Calculations on the reaction Mo(PhEt)2 → Mo(PhEt)* + PhEt (Mo(PhEt)2 = bis(ethylbenzene)molybdenum) on O-terminated TiN(111) with 1 ML O on the sites of the next N layer and H on 1/3 of the O atoms (1.62 nm² periodic slab model) with rev-vdW-DF2//r2SCAN+rVV10 (remark: r2SCAN+rVV10 missed its lab check on barriers; from a constrained structure, not a true saddle; its electronic state is in doubt) yield an activation barrier (from the adsorbed state) of 3.03 eV and a transition-state energy (relative to the separated reactants) of 1.84 eV.
With HSE06-D3(BJ)//r2SCAN+rVV10, we obtain for the reaction Si-H* + Hf(NEtMe)4 → Si-Hf(NEtMe)3* + HNEtMe (Hf(NEtMe)4 = tetrakis(ethylmethylamido)hafnium) on (101) face of α-cristobalite (SiO2) bearing 4.9 silicon–hydrogen bonds per square nanometer (1.63 nm² periodic slab model) (remark: r2SCAN+rVV10 missed its lab check on barriers) an activation barrier (from the adsorbed state) of 1.33 eV and a transition-state energy (relative to the separated reactants) of 0.47 eV.
With transition-state theory on optB88-vdW//r2SCAN+rVV10, we obtain for the reaction [C2H3O2]* + Ru(EtCp)(dmpd) → dmpd* + [C2H3O2]Ru(EtCp)* (Ru(EtCp)(dmpd) = (2,4-dimethylpentadienyl)(ethylcyclopentadienyl)ruthenium) at a full inhibitor layer of acetic acid (bound by AcOH → C2H3O2* + ½ H2; 6.7 per nm²) on bare Cu(111) slab (cell footprint 1.48 nm², gas pressure set to 10 Pa) (remark: not checked against measurements; a surface atom is drawn up, over an unknown barrier; from a constrained structure, not a true saddle; the final products' energy is unknown; with estimated vibrations) a log10 of the net rate per site in s⁻¹, ignoring competing reactions (150 °C) of -41.7, a log10 of the net rate per site in s⁻¹, ignoring competing reactions (250 °C) of -33.9 and a log10 of the net rate per site in s⁻¹, ignoring competing reactions (350 °C) of -28.6.
With transition-state theory on r2SCAN+rVV10, we obtain for the reaction [C2H4S2]H* + Hf(NMe2)4 → [C2H4S2]Hf(NMe2)3* + HNMe2 (Hf(NMe2)4 = tetrakis(dimethylamido)hafnium) at a full inhibitor layer of 1,2-ethanedithiol (bound by ethanedithiol + OH* → C2H5S2* + H2O; 3.3 per nm²) on amorphous HfO2 with 6.7 OH per nm² (1.19 nm² cell, gas at 10 Pa) (remark: not checked against measurements; one patch of a glass that a learned potential made; with estimated vibrations) a log10 of the net rate per site in s⁻¹, ignoring competing reactions (150 °C) of 3.1, a log10 of the net rate per site in s⁻¹, ignoring competing reactions (250 °C) of 1.9 and a log10 of the net rate per site in s⁻¹, ignoring competing reactions (350 °C) of 1.0.
Calculations on the reaction [C4H9S]* + WOCl4 → Cl* + [C4H9S]WOCl3 at a full inhibitor layer of butanethiol (bound by BuSH → C4H9S* + ½ H2; 6.1 per nm²) on bare W(110) slab (1.48 nm² periodic slab model) with optB88-vdW//r2SCAN+rVV10 (remark: not checked against measurements; from a constrained structure, not a true saddle; the top may be a constrained point on the way into the layer) yield a transition-state energy (relative to the separated reactants) of 3.07 eV.
Calculations on the reaction [C6H17N2Si]* + CoCp2 → C5H5* + [C6H17N2Si]Co(C5H5)* (CoCp2 = bis(cyclopentadienyl)cobalt) at a full inhibitor layer of bis(dimethylamino)dimethylsilane (bound by SiMe2(NMe2)2 → SiC6H17N2* + ½ H2; 1.9 per nm²) on bare Ru(0001) slab (cell footprint 1.57 nm², gas pressure set to 10 Pa) with transition-state theory on rev-vdW-DF2//r2SCAN+rVV10 (remark: not checked against measurements; from a constrained structure, not a true saddle; the final products' energy is unknown; with estimated vibrations) yield a log10 of the net rate per site in s⁻¹, ignoring competing reactions (150 °C) of -25.9, a log10 of the net rate per site in s⁻¹, ignoring competing reactions (250 °C) of -21.1 and a log10 of the net rate per site in s⁻¹, ignoring competing reactions (350 °C) of -17.9.
Calculations on the initial uptake of bis(acetylacetonato)dicarbonylruthenium with no inhibitor on clean (0001) surface of cobalt in comparison with amorphous SiO2 bearing 4.1 OH per square nanometer (precursor gas at 10 Pa) with transition-state theory on optB88-vdW//r2SCAN+rVV10 (no better than guessing on published processes) (remark: r2SCAN+rVV10 missed its lab check on sticking probabilities; first steps on ideal surfaces, not a film's selectivity; one patch of a glass that a learned potential made; the limits are for a further step that takes 1 s or no time; the slab has a lower form; this approach missed its lab check on selectivity; uptake on Co(0001) may be too high; uptake on SiO2 is rough) yield a lower limit of log10 of the uptake rate on Co(0001) over that on SiO2 (150 °C) of 0.0 and a upper limit of log10 of the uptake rate on Co(0001) over that on SiO2 (150 °C) of 7.6.